Computed values

We ran r2SCAN+U on monoclinic Ga₃Na₃O₈V (space group C2/m, no. 12) and found that its formation energy from the elements is -2.17 eV/atom.

We ran r2SCAN meta-GGA on orthorhombic Au₆LaZn₆ (space group Immm, no. 71) and found that its formation energy from the elements is -0.40 eV/atom.

We ran r2SCAN meta-GGA on tetragonal Ag₈Pd₄Sr (space group I4/mmm, no. 139) and found that its formation energy from the elements is -0.18 eV/atom.

We ran r2SCAN meta-GGA on orthorhombic CrN₃Sr₂ (space group Cmcm, no. 63) and found that its formation energy from the elements is -0.99 eV/atom.

We ran r2SCAN meta-GGA on tetragonal NiY₂Zn₇ (space group P-4m2, no. 115) and found that its formation energy from the elements is -0.33 eV/atom.

We ran r2SCAN meta-GGA on tetragonal AgMgZr₂ (space group P4mm, no. 99) and found that its formation energy from the elements is -0.10 eV/atom.

We ran r2SCAN meta-GGA on monoclinic Hf₂MgZr₂ (space group C2/c, no. 15) and found that its formation energy from the elements is 0.06 eV/atom.

When ZrFe4Sn (space group F-43m) is calculated with r2SCAN meta-GGA, the formation energy from the elements is -0.13 eV/atom.

When monoclinic Au₄Ca₃Pd₂ (space group C2/m, no. 12) is calculated with r2SCAN meta-GGA, the formation energy from the elements is -0.68 eV/atom.

When rhombohedral Ag₂Br₆CaMn (space group R-3, no. 148) is calculated with r2SCAN+U+rVV10, the formation energy from the elements is -1.21 eV/atom.

When trigonal CF₂La₂ (space group P-3m1, no. 164) is calculated with r2SCAN meta-GGA, the formation energy from the elements is -2.54 eV/atom.

When Ca2MnO3 (space group P-3m1) is calculated with r2SCAN+U, the formation energy from the elements is -2.83 eV/atom.

When LuY3S4 (space group C2/m) is calculated with r2SCAN meta-GGA, the formation energy from the elements is -2.21 eV/atom.

We ran r2SCAN meta-GGA on orthorhombic Ba₂GaSi (space group Amm2, no. 38) and found that its formation energy from the elements is -0.50 eV/atom.

We ran r2SCAN+rVV10 on C30H34O8 (space group P-1) and found that its formation energy from the elements is -0.20 eV/atom.

When hexagonal AuScSi (space group P-6m2, no. 187) is calculated with r2SCAN meta-GGA, the formation energy from the elements is -0.81 eV/atom.